First-principles data

Zr5Sb3 in P6_3/mcm, (10-12) facet | r2SCAN+rVV10 | workfunction 3.9 eV